RPBE//rev-vdW-DF2 gives the reaction CH3NCH* → CH3N* + CH* on Al-terminated NiAl(100) (remark: not checked against measurements) an energy of reaction with all species adsorbed separately of -0.12 eV.

rev-vdW-DF2//r2SCAN+rVV10 gives the reaction O-H* + Zr(OtBu)4 → O-Zr(OtBu)3* + tBuOH (first ligand exchange) on hydroxylated monoclinic ZrO2(-111), with 4.5 bridging OH per nm² (1.33 nm² cell) (remark: not checked against measurements) a final-state energy with the by-product desorbed, referenced to the isolated reactants of -0.64 eV, a reaction energy ΔE at the best site sampled, with reactants and products at infinite separation of -1.97 eV, an E(adsorbed products before desorption) − E(separated reactants) of -1.41 eV and a gaseous product desorption energy of 0.77 eV.

optB88-vdW//rev-vdW-DF2 gives SiCl3F(a) → SiCl2F(a) + Cl(a) on CoSi2(110)-Co/Si (remark: not checked against measurements) an energy of reaction with all species adsorbed separately of -0.80 eV.

r2SCAN+rVV10//rev-vdW-DF2 predicts that the reaction CHCH(CH)O* → CHCHO* + CH* on Rh(100) (remark: not checked against measurements) has an energy of reaction with all species adsorbed separately of -1.69 eV.

r2SCAN+rVV10//rev-vdW-DF2 predicts that SiH2I2* → SiHI2* + H* on Ni/Si-terminated NiSi(111) with 2.6 preadsorbed PF3 per nm² (periodic surface cell of 1.16 square nanometres) (remark: not checked against measurements; it may split as it lands; an adsorbed state may be short-lived) has an energy of reaction with all species adsorbed separately of -1.77 eV.

optB88-vdW//rev-vdW-DF2 predicts that the reaction CH2N* → HCN* + H* on Sc/Si-terminated ScSi(010) (axes c < a < b) (remark: not checked against measurements) has an energy of reaction with all species adsorbed separately of 0.11 eV.

r2SCAN+rVV10//rev-vdW-DF2 predicts that the reaction Al(CH3CH(CH2)CH3)(CH2CHCH2)* → Al(CH3CH(CH2)CH3)* + CH2CHCH2* on Al-terminated Ni2Al3(10-11) (remark: this method puts whole depositions too far uphill) has an energy of reaction with all species adsorbed separately of -0.59 eV.

r2SCAN+rVV10//rev-vdW-DF2 predicts that the surface reaction SiH2I2* → SiHI2* + H* over CoSi(100) (Co/Si termination) at an iPr-amd coverage of 1.3 per nm² (1.56 nm² cell, iPr-amd: N,N'-diisopropylacetamidinate) (remark: not checked against measurements; a bond is so stretched that an adsorbate may be little more than its pieces; the slab's lower magnetic state isn't used) has an energy of reaction with all species adsorbed separately of -0.54 eV.

r2SCAN+rVV10 gives the etch step *OH + *OH → *O + H2O(g) (H2O forming from OH and a neighbouring OH; once the site has reacted with 2 HF) on bare rutile GeO2(110) (1.07 nm² cell) (remark: not checked against measurements; sensitive to the slab's thickness; the initial surface may have a lower form) a reaction energy (products separated) of 3.45 eV and a ΔE to the adsorbed products, before desorption of 1.40 eV.

RPBE//rev-vdW-DF2 gives the reaction CH3OH* → CH3* + OH* on Ru(0001) precovered with 5.9 Cl per nm² (1.02 nm² cell) (remark: not checked against measurements) an energy of reaction with all species adsorbed separately of 0.13 eV.

RPBE//rev-vdW-DF2 gives CH2C(O)CCHCHC(a) → CHC(O)CCHCHC(a) + H(a) on the Pt(111) facet (remark: not checked against measurements) an energy of reaction with all species adsorbed separately of -0.10 eV.

rev-vdW-DF2//r2SCAN+rVV10 gives the etch step *Mo + *OH + HBr(g) → *Mo-Br + H2O(g) (HBr turning OH into H2O; once the site has reacted with 1 HBr) on Mo(110) covered by half a monolayer of O in threefold hollows, (2×1) ordered (in-plane supercell area: 1.12 nm2) (remark: not checked against measurements; other bonds change too) a lowest reaction energy found among the sites, separated reactants to separated products of -0.80 eV.

optB88-vdW//rev-vdW-DF2 gives the conversion of surface-bound Zn(C2H5)2 and WF6 into surface-bound Zn(C2H5)2F and WF5 on W(110) (remark: this method puts whole depositions too far uphill; an adsorbed state has a lower form, perhaps behind a barrier; an adsorbate has partly split) an energy of reaction with all species adsorbed separately of -1.68 eV.

r2SCAN+rVV10 predicts that the reaction Si-C + H2S → Si-SH + H-C of one molecule with one Si-C bond in OSG network (SiCOH) of composition Si32C16O48H32 whose bridging units are 25% CH2 (scission of a representative 1.86 Å bond, with 2 O and 2 C around the attacked silicon and 2 H and 2 Si around the leaving carbon, whose other bonds lie 107°, 110° and 115° from it) (remark: this method missed its lab check on reaction energies; the glass is a bond-switching model) has a reaction energy ΔE referenced to the isolated molecule and the bare glass, negative if favorable of 0.52 eV.

rev-vdW-DF2 on r2SCAN+rVV10 geometries predicts that the reaction La-O + H2 → La-H + H-O of one molecule with one La-O bond in amorphous La2Si2O7 (at one 2.64 Å bond picked as typical, with the attacked La bonded to 8 O, and the leaving O to 1 Si and 3 La at angles of 94°, 98° and 113° to the bond) (remark: the same calculation in r2SCAN+rVV10 missed its lab check on reaction energies; a learned potential made the glass; other bonds change too; the search is unsure in glasses with a metal; the attacked bond doesn't fully break) has a reaction energy ΔE referenced to the isolated molecule and the bare glass, negative if favorable of 1.51 eV.

optB88-vdW//rev-vdW-DF2 predicts that the reaction Cu(P(CH3)3)(Cp)* → Cu(Cp)* + P(CH3)3* on Al/Cu-terminated η2-CuAl(001) (axes b < c < a) (remark: this method puts whole depositions too far uphill) has an energy of reaction with all species adsorbed separately of -0.48 eV.

rev-vdW-DF2 predicts that Al(CH3)Cl(a) → Al(CH3)(a) + Cl(a) on RuAl(110)-Al/Ru (remark: this method puts whole depositions too far uphill) has an energy of reaction with all species adsorbed separately of -0.10 eV.

rev-vdW-DF2 predicts that the reaction SiBrN(CH3)2* → SiN(CH3)2* + Br* on Si-terminated HfSi(210) (axes b < c < a) (remark: not checked against measurements) has an energy of reaction with all species adsorbed separately of -0.26 eV.

optB88-vdW//rev-vdW-DF2 predicts that the reaction CH2CHCH(CH2)O* + O* → CH2CCH(CH2)O* + OH* on Ir(100) (remark: not checked against measurements) has an energy of reaction with all species adsorbed separately of -0.05 eV.

r2SCAN on r2SCAN+rVV10 geometries gives the reaction Y-O + HCl → Y-Cl + H-O of one molecule with one Y-O bond in non-crystalline Y2O3 (single representative site, r(Y–O) = 2.16 Å, 5 O on the attacked Y, 4 Y on the leaving O, angles to the bond 103°/116°/137°) (remark: the same calculation in r2SCAN+rVV10 missed its lab check on reaction energies; a learned potential made the glass; other bonds change too; the search is unsure in glasses with a metal; the molecule falls apart with no barrier; the attacked bond doesn't fully break; includes a lasting rearrangement of the glass) a reaction energy ΔE referenced to the isolated molecule and the bare glass, negative if favorable of -0.02 eV.

rev-vdW-DF2//r2SCAN+rVV10 gives the reaction O-H* + InMe3 → O-InMe2* + CH4 (first ligand exchange) on hydroxylated rutile SnO2(110) with 4.7 terminal OH and 4.7 bridging OH per nm² (1.29 nm² simulation cell) (remark: not checked against measurements; other bonds change too; sensitive to the slab's thickness) an energy change on going from the separated reactants to the separated products of -1.93 eV, an energy of reaction from isolated reactants to adsorbed products, before any product desorbs of -2.08 eV and a product desorption energy of 0.15 eV.

PBE0-D3(BJ) on r2SCAN+rVV10 geometries predicts that the reaction Ge-Ge + H2 → Ge-H + H-Ge of one molecule with one Ge-Ge bond in amorphous GeSe (at one 2.52 Å bond picked as typical, with the attacked Ge bonded to 4 Ge, and the leaving Ge to 2 Se and 2 Ge at angles of 85°, 114° and 120° to the bond) (remark: the same calculation in r2SCAN+rVV10 missed its lab check on reaction energies; a learned potential made the glass; other bonds change too) has a reaction energy ΔE referenced to the isolated molecule and the bare glass, negative if favorable of 0.73 eV.

RPBE//r2SCAN+rVV10 predicts that the reaction SiH3* + H* → SiH4(g) (recombinative desorption) at two neighbouring top atoms (N-SiH3 and N-H) on H/GaN(000-1), with the reaction site excluded from the H coverage (H on 3 of every 4 surface atoms, 1.05 nm² slab cell) (remark: not checked against measurements) has an overall reaction energy, products separated of 4.46 eV.

r2SCAN+rVV10//rev-vdW-DF2 gives the elementary step CHCCH* → CHC* + CH* on HfN(100) with mixed Hf/N termination (remark: not checked against measurements) an energy of reaction with all species adsorbed separately of 1.28 eV.